vdW-DF-cx gives orthorhombic HfSiO4 (#65) a m_e* of 0.51 m_e.
WC gives rhombohedral AlYN2 (#166) a m_e* of 0.31 m_e.